Simulation summary

DFT-r2SCAN gives Hf4Ir3Pd [Pm, No. 6] an incompressibility of 180 GPa.
DFT-r2SCAN gives LaAu2In4 [Pnma, No. 62] an incompressibility of 77 GPa.
DFT-r2SCAN gives Sc4Ag3Zn [P4/mmm, No. 123] an incompressibility of 87 GPa.
DFT-r2SCAN predicts that Sr2YCu2NbO8 [P4/mmm, No. 123] has an incompressibility of 150 GPa.
DFT-r2SCAN gives Y3Rh5Ga2 [P4/mbm] an incompressibility of 135 GPa.
DFT-r2SCAN predicts that V6Mo3Cr [P21/m, No. 11] has an incompressibility of 165 GPa.
DFT-r2SCAN predicts that Nb7Ru6B8 [P6/m] has an incompressibility of 291 GPa.
DFT-r2SCAN predicts that Y2Ti3Si4 [P21/c, No. 14] has an incompressibility of 117 GPa.
DFT-r2SCAN predicts that TlFe2S2 [Cmcm] has an incompressibility of 47 GPa.
DFT-r2SCAN predicts that TiTaP [Pnma] has an incompressibility of 194 GPa.
DFT-r2SCAN gives Zr6C5O [C2/m] an incompressibility of 227 GPa.
DFT-r2SCAN gives Sr2Sc2(B2O5)(BO3)2 [P-1, No. 2] an incompressibility of 114 GPa.
DFT-r2SCAN gives Sc3Hf2ZrN6 [C2/m, No. 12] an incompressibility of 241 GPa.
DFT-r2SCAN predicts that Ca3ZnIn3Ge2 [P-62m, No. 189] has an incompressibility of 53 GPa.
r²SCAN+rVV10 gives Cs3Nb2Br9 [P63/mmc, No. 194] an incompressibility of 16 GPa.
DFT-r2SCAN predicts that Er3Ru4Ge13 [Pm-3n, No. 223] has an incompressibility of 122 GPa.
DFT-r2SCAN gives YMgGaGe2 [P3m1, No. 156] an incompressibility of 69 GPa.
r²SCAN+rVV10 gives MgTe (magnesium telluride) [R-3m, No. 166] an incompressibility of 20 GPa.
DFT-r2SCAN gives Mg8RuSn2 [Immm, No. 71] an incompressibility of 49 GPa.
DFT-r2SCAN gives CuGaGeS4 [I-4, No. 82] an incompressibility of 52 GPa.
DFT-r2SCAN gives HfTi2Ir [Immm, No. 71] an incompressibility of 156 GPa.
DFT-r2SCAN gives Au6AlGe2 [C2/m, No. 12] an incompressibility of 96 GPa.
DFT-r2SCAN gives TlAlO2 [Fd-3m] an incompressibility of 107 GPa.
DFT-r2SCAN predicts that LaNi4Si2 [I4/mcm, No. 140] has an incompressibility of 160 GPa.
r²SCAN+rVV10 predicts that Ba2AgZn3Sb4 [P-4m2, No. 115] has an incompressibility of 54 GPa.
r²SCAN+rVV10 gives Ba2MgP2 [Ibam] an incompressibility of 45 GPa.
DFT-r2SCAN gives Mg5Ga6 [Cmmm, No. 65] an incompressibility of 53 GPa.
DFT-r2SCAN gives YMnRuSi2 [I-4m2, No. 119] an incompressibility of 144 GPa.
r²SCAN+U gives MgMn5O9F [P1] an incompressibility of 74 GPa.
DFT-r2SCAN gives BaP3 [C2/m, No. 12] an incompressibility of 46 GPa.
DFT-r2SCAN predicts that ZrPt7Ge2 [I4/mmm, No. 139] has an incompressibility of 212 GPa.
DFT-r2SCAN gives VRhAs [Pnma, No. 62] an incompressibility of 170 GPa.